First-principles data

Ba₂InO₇H₇ in C2/c; r2SCAN meta-GGA; mean Bader charge (Ba) 1.66 e; mean Bader charge (In) 1.97 e; mean Bader charge (O) -1.31 e; mean Bader charge (H) 0.56 e
Sc5Mg2Pd2Ga in P4/mbm; r2SCAN meta-GGA; mean Bader charge (Sc) 1.35 e; mean Bader charge (Mg) 0.59 e; mean Bader charge (Pd) -2.81 e; mean Bader charge (Ga) -2.33 e
CaBi(BF4)F6 in P21/c; r2SCAN meta-GGA; mean Bader charge (Ca) 1.76 e; mean Bader charge (Bi) 3.04 e; mean Bader charge (B) 2.53 e; mean Bader charge (F) -0.73 e
Bi2FeTiO6 in Pm; r²SCAN+U; mean Bader charge (Bi) 1.93 e; mean Bader charge (Fe) 1.45 e; mean Bader charge (Ti) 2.30 e; mean Bader charge (O) -1.27 e
PaK₂Te₃O₁₂ in R3̄m; r2SCAN meta-GGA; mean Bader charge (K) 0.93 e; mean Bader charge (Pa) 3.00 e; mean Bader charge (Te) 3.32 e; mean Bader charge (O) -1.23 e
Sr2BN2I in P21/m; r2SCAN meta-GGA; mean Bader charge (Sr) 1.56 e; mean Bader charge (B) 2.11 e; mean Bader charge (N) -2.20 e; mean Bader charge (I) -0.82 e
Sn₃Pb₂CaTe₆ in C2/m; r²SCAN+rVV10; mean Bader charge (Ca) 1.46 e; mean Bader charge (Pb) 0.73 e; mean Bader charge (Sn) 0.75 e; mean Bader charge (Te) -0.86 e
Tutton salt Rb₂Co(SO₄)₂·6H₂O; r²SCAN+U; mean Bader charge (Rb) 0.91 e; mean Bader charge (Co) 1.48 e; mean Bader charge (H) 0.64 e; mean Bader charge (S) 4.06 e; mean Bader charge (O) -1.36 e
AlInSc₂ in Pmmm; r2SCAN meta-GGA; mean Bader charge (Sc) 1.25 e; mean Bader charge (In) -1.37 e; mean Bader charge (Al) -1.14 e
Mn₂Rb₃GeBr₉ in P3̄m1; r²SCAN+U+rVV10; mean Bader charge (Rb) 0.88 e; mean Bader charge (Mn) 1.36 e; mean Bader charge (Ge) 1.04 e; mean Bader charge (Br) -0.71 e
La3IrGa3Ge2 in P-62m; r2SCAN meta-GGA; mean Bader charge (La) 1.41 e; mean Bader charge (Ir) -1.52 e; mean Bader charge (Ga) -0.01 e; mean Bader charge (Ge) -1.34 e
PdSc₂Si₃ in Cm; r2SCAN meta-GGA; mean Bader charge (Sc) 1.51 e; mean Bader charge (Pd) -1.28 e; mean Bader charge (Si) -0.58 e
Ni₂TaB₄ in Immm; r2SCAN meta-GGA; mean Bader charge (Ta) 1.65 e; mean Bader charge (Ni) 0.25 e; mean Bader charge (B) -0.54 e
Ga₄PtIr₃Sr₂ in P4̄m2; r2SCAN meta-GGA; mean Bader charge (Sr) 1.42 e; mean Bader charge (Ir) -1.27 e; mean Bader charge (Pt) -0.96 e; mean Bader charge (Ga) 0.48 e
TiRhIrGe in I-4m2; r2SCAN meta-GGA; mean Bader charge (Ti) 1.53 e; mean Bader charge (Rh) -0.61 e; mean Bader charge (Ir) -1.10 e; mean Bader charge (Ge) 0.18 e
Na₂RbTe₄ in C2/c; r²SCAN+rVV10; mean Bader charge (Rb) 0.80 e; mean Bader charge (Na) 0.84 e; mean Bader charge (Te) -0.62 e
KHAs₂O₆ in P2₁/c; r2SCAN meta-GGA; mean Bader charge (K) 0.90 e; mean Bader charge (H) 0.64 e; mean Bader charge (As) 2.87 e; mean Bader charge (O) -1.21 e
Bi₂OsNiZr₂ in I4̄2d; r2SCAN meta-GGA; mean Bader charge (Zr) 1.54 e; mean Bader charge (Ni) -0.88 e; mean Bader charge (Os) -1.55 e; mean Bader charge (Bi) -0.32 e
SnZnCu₂SeS₃ in P1; r2SCAN meta-GGA; mean Bader charge (Cu) 0.51 e; mean Bader charge (Zn) 0.91 e; mean Bader charge (Sn) 1.45 e; mean Bader charge (Se) -0.72 e; mean Bader charge (S) -0.88 e
FeCrP₂ in Pmc2₁; r2SCAN meta-GGA; mean Bader charge (Cr) 0.91 e; mean Bader charge (Fe) 0.44 e; mean Bader charge (P) -0.67 e
TaFe₃Sr₃Si₂O₁₄ in P321; r²SCAN+U; mean Bader charge (Sr) 1.68 e; mean Bader charge (Fe) 1.89 e; mean Bader charge (Ta) 3.02 e; mean Bader charge (Si) 3.30 e; mean Bader charge (O) -1.45 e
In₂Tl₂Se₃ in C2/m; r²SCAN+rVV10; mean Bader charge (Tl) 0.57 e; mean Bader charge (In) 0.78 e; mean Bader charge (Se) -0.90 e
PtNi₃Ca₂As₄ in P4̄m2; r2SCAN meta-GGA; mean Bader charge (Ca) 1.42 e; mean Bader charge (Ni) -0.08 e; mean Bader charge (Pt) -0.75 e; mean Bader charge (As) -0.46 e
Sn₂In₃Ni₅ in Cmcm; r2SCAN meta-GGA; mean Bader charge (Ni) -0.34 e; mean Bader charge (In) 0.34 e; mean Bader charge (Sn) 0.35 e
SnLa₂Te in R3̄m; r²SCAN+rVV10; mean Bader charge (La) 1.53 e; mean Bader charge (Sn) -1.74 e; mean Bader charge (Te) -1.33 e
PtCu6Au in P4/mmm; r2SCAN meta-GGA; mean Bader charge (Pt) -0.70 e; mean Bader charge (Cu) 0.21 e; mean Bader charge (Au) -0.57 e
C6H14N8O2 in C2/c; r²SCAN+rVV10; mean Bader charge (C) 0.39 e; mean Bader charge (H) 0.29 e; mean Bader charge (O) -1.27 e; mean Bader charge (N) -0.47 e
Pd2O3 in Cmmm; r2SCAN meta-GGA; mean Bader charge (Pd) 1.25 e; mean Bader charge (O) -0.84 e
CuMg₄Y₅ in P4/mmm; r2SCAN meta-GGA; mean Bader charge (Y) 1.09 e; mean Bader charge (Mg) -0.89 e; mean Bader charge (Cu) -1.92 e
Zn₅Ba in Pnma; r2SCAN meta-GGA; mean Bader charge (Ba) 1.15 e; mean Bader charge (Zn) -0.23 e
ZnMgTe₂ in Pnma; r²SCAN+rVV10; mean Bader charge (Mg) 1.60 e; mean Bader charge (Zn) 0.65 e; mean Bader charge (Te) -1.12 e
Al₉Cu₃Ca₂ in C2/c; r2SCAN meta-GGA; mean Bader charge (Ca) 1.23 e; mean Bader charge (Cu) -1.83 e; mean Bader charge (Al) 0.34 e